compound	space group	system	theory	remark	result
beta-Ga2O3	C2/m	Fe on Ga's site next to Si on Ga's site, in its lowest form at each charge	HSE06 hybrid DFT	the supercell may bias an open shell's anisotropy; not checked against measurements	ΔEf (q = +1, EF = E_VBM) at a hydrostatic volume change ΔV/V0 = -1.5% -46 meV; ΔEf (q = +1, EF = E_VBM) at a hydrostatic volume change ΔV/V0 = +1.5% 43 meV; ΔE_form (-2% biaxial strain, (001) plane, q = +1, EF at VBM) -58 meV; ΔE_form (+2% biaxial strain, (001) plane, q = +1, EF at VBM) 152 meV; strain-induced shift in formation energy for charge state q = +1 with EF at the valence band maximum, uniaxial stress along [100], ε = -1% 4 meV; strain-induced shift in formation energy for charge state q = +1 with EF at the valence band maximum, uniaxial stress along [100], ε = +1% -3 meV
Au interstitial in a-Ni50Ta50	-	initial guess: largest voids, structure relaxed, mean across sites	RPBE on r²SCAN geometries	the same calculation in r2SCAN missed its lab check; a learned potential made the glass; other atoms move most in some hops; single hops understate the barrier to diffusion	activation energy of the lowest-barrier elementary jump 2.12 eV
entrance-channel complex of the gas-phase SnCl2 + SiH2I2 → SnClI + SiH2ClI exchange reaction	-	total electron spin 0	ωB97X-D3(BJ)	-	S − ΣS(free reactants) at 298 K, 1 bar -157.9 J/(mol K); sum of Hirshfeld charges on the atoms of the first reactant -0.17 e
bare β-Si3N4 (10-10) surface	-	Cl atom (in BCl2; bonded to B; one of 2 alike) of reacted BCl3 (split into BCl2 (on N) and Cl (on Si)), adsorption density 0.76 nm⁻²	HSE06 ΔSCF on r²SCAN+rVV10 geometries	its lab check passed, but had no case like this; other products may be lower	Cl 2p3/2 BE (vs. E_vac of the adsorbate-free surface, one-point calibration to experiment) 205.39 eV
Mg at the Σ7 (111) twist grain boundary in fcc Cu	-	one solute atom per 1.16 nm²	DFT (PBEsol)	the same calculation in r2SCAN missed its lab check	E_seg at the most favorable segregation site, relative to a substitutional site in bulk Cu (negative if bound) -0.22 eV
the reaction SiH2I2* → SiH2I* + I* on Si-terminated Mo5Si3(110)	-	-	harmonic transition-state theory on r²SCAN+rVV10//rev-vdW-DF2	the same calculation in rev-vdW-DF2 missed its lab check on barriers; the barrier may be too low, as DFT didn't follow the whole path; it probably has a faster way to split	log10(kf/s⁻¹) at 200 °C 8.2; log10(kf/s⁻¹) at 300 °C 9.0; log10(kf/s⁻¹) at 400 °C 9.6; log10 of the reverse rate constant in s⁻¹ at 300 °C, per site at unit coverages 0.6; base-10 logarithm of the reactive sticking coefficient at 300 °C 0.0
INT3 species formed when aqueous HF2⁻ cleaves the Ta-O bond of the Ta2O5 cluster model TaO(OH)2-OTaO(OH)2	-	6 further explicit waters, etchant at 1 mol/L, a path on which the metal first binds the new group; at this point: with the bond whole and a new group other than water on the metal	ωB97M-V/SMD//B3LYP-D4	-	bond order (Wiberg) of the Ta–O linkage to the departing fragment 0.46; IAO charge on the central Ta atom 1.97 e; leaving O atom charge (IAO) -0.82 e
hydroxylated wurtzite ZnO(0001), with 5.6 bridging OH per nm²	-	ordered monolayer of the silanetriol C8H20O3Si (O-H* + R-Si(OH)3 → O-Si(OH)2R* + H2O, R = octyl), molecular coverage 3.7 nm⁻², 2 per periodic cell	BEEF-vdW on rev-vdW-DF2 geometries	not checked against measurements; the polar slab has an unscreened field; the silanes aren't cross-linked; protons moved, so the layer isn't quite the equation's product; includes a rearrangement of the surface	grafting energy per molecule from the vapour onto the ungrafted surface (favourable when negative) -1.71 eV
wurtzite AlN	P63mc	Ge on Al's site next to Mg on Al's site, charge -1, spin 1/2, about C1 symmetry, nucleus: Al with 4 N at 1.83 to 1.91 Å, 3.21 Å from the atom with the most spin	r²SCAN on HSE06 geometries	this charge is never the stable one	²⁷Al nuclear quadrupole coupling constant (NQCC) -4.61 MHz; ∫(ρ↑ − ρ↓) dV over the atom's Voronoi cell 0.010 electrons
unsupported (111) nanosheet comprising 6 cationic layers of orthorhombic Pca21-ZrO2	-	c-polarized, +P face with 1 extra OH⁻ and −P face with 1 extra H⁺, doped 2 Al for Zr with 1 O vacancy per 46 Å² cell, dopants at the −P surface	PBEsol on r²SCAN+rVV10 geometries	not checked against measurements; includes a lasting rearrangement of the host; sensitive to the arrangement of H	doping-induced change in the vacuum level difference (positive polar surface minus negative polar surface) -0.86 eV
SnS-type PbSnSSe monolayer with Sn and S on top and Pb and Se on the bottom	-	uniform polarization switching, lattice not relaxed along the path	DFT (PBEsol)	not checked against measurements	ferroelectric switching barrier 18.80 meV per 4-atom cell
the reaction HI* → H* + I* on Rh(111) precovered with 11.9 F per nm²	-	1.01 nm² cell	harmonic transition-state theory on RPBE//rev-vdW-DF2	no saddle, as the path falls straight to the products	log10 of the reverse rate constant in s⁻¹ at 300 °C, per site at unit coverages 8.1